formula & symmetry & system & expt. & theory & remark & lattice thermal conductivity along the c axis at 300 K [W/(m K)] \\
\hline
GeC & R-3m, No. 166 & +3% uniaxial deformation along [1-100] & - & PBEsol & doubtful & 106.4 \\
CdCN2 & R-3m, No. 166 & pressurized to 5 GPa & - & PBEsol & doubtful & 10.26 \\
2H-LiNbS2 & - & - & - & PBEsol & doubtful & 3.335 \\
PbTiO3 & P4mm & +1% biaxial strain in the (001) plane & unstrained PbTiO3 (P4mm): thermal conductivity 2 W/(m K) (single crystal) & PBEsol & doubtful & 2.571 \\
cristobalite-type BPO4 & - & pressurized to 3 GPa & - & PBEsol & doubtful & 51.93 \\
NaInO2 & R-3m & -0.5% uniaxial strain along [0001] & - & PBEsol & doubtful & 4.919 \\
CdCl2-type CdBr2 & - & pressurized to 2 GPa & - & PBE+D3(BJ) & doubtful & 1.503 \\
CdAs2O6 & P-31m, No. 162 & +2.25% uniaxial deformation along [0001] & - & PBEsol & doubtful & 4.389 \\